Computed values

With MACE-MPA-0 (machine-learned potential), we obtain for ordered NbAs₀.₁₂₅P₀.₈₇₅ in #35 a Hill-averaged shear modulus G_H of 106.3 GPa, an E_VRH of 271.6 GPa, a Poisson's ratio from the Hill-averaged bulk and shear moduli of 0.277, a longitudinal sound velocity v_l (polycrystalline) of 7.116 km/s, a transverse acoustic velocity v_T in polycrystalline form of 3.952 km/s and a Debye temperature Θ_D from the average sound velocity of 522.5 K. Calculations on Mn₂CoZn in #99 (under 10 GPa pressure) with r2SCAN yield a mean atomic volume of 11.8 Å³ per atom. Calculations on NiAu₂ in #139 with r2SCAN yield a mean atomic volume of 15.1 Å³ per atom. With PBEsol+D3, we obtain for SrMgGa₄ in #191 a density of states within about 0.2 eV of the Fermi energy of 0.435 states/eV per atom. With r2SCAN, we obtain for ordered Ga₀.₅Al₀.₅As in #8 a mean atomic volume of 22.8 Å³ per atom. Calculations on ordered Co₂NiAl₀.₅In₂.₅ in #139 with AM05 (remark: doubtful: it includes the strain energy of another functional's geometry) yield a Co₂NiAl₃–Co₂NiIn₃ mixing energy (P4/mmm endmembers as reference) of 22.22 meV per atom. Calculations on CdAl₅ in #2 with MS-B86bl yield a mean atomic volume of 17.5 Å³ per atom. With r2SCAN, we obtain for Hf₅Cr in #65 (in the Ti₅Cr lattice) a mean nearest-neighbour distance of 2.630 angstrom and a mean distance between the Hf site and its first-shell neighbors of 2.923 angstrom. With r²SCAN+SOC, we obtain for ordered Ga₀.₅Al₀.₅As₀.₂₅Sb₀.₇₅ in #156 (+2% (112̄0) biaxial strain) a mean atomic volume of 28.5 Å³ per atom. Calculations on AgHfZn₄ in #191 with LDA yield a density of states within about 0.2 eV of the Fermi energy of 0.382 states/eV per atom. With PET-OMat-S (machine-learned potential), we obtain for Zn₇S₄Se₃ in #160 a K_0 of 62 GPa. With SCAN, we obtain for Cd₆Te₅Se in #8 (+2.25% (010) biaxial strain, out-of-plane dimension fixed) a theoretical E_g^dir of 0.603 eV.